Calculated properties

compound, space group, system, method, work function [eV]
hexagonal Mg4PtPdGe2, P-6m2, "(11-20) face, slab thickness = 6.6 Å", r²SCAN, 4.10